Simulation summary

Formula, Space group, Method, Remark, Result
trigonal InGa3SeS3, "P3m1, No. 156", PBE+D3(BJ), -, reciprocal of the direction-averaged inverse hole effective mass 0.335 m_e; shear modulus (VRH average) 19.20 GPa; E_Hill 48.06 GPa; elastic stiffness coefficient c11 94.34 GPa; elastic stiffness coefficient c12 26.13 GPa
monoclinic PbSi2N4, "Pm, No. 6", PET-MAD-S 1.6 (machine-learned potential), without LO-TO splitting, highest-frequency Γ mode without LO–TO splitting 1011 cm⁻¹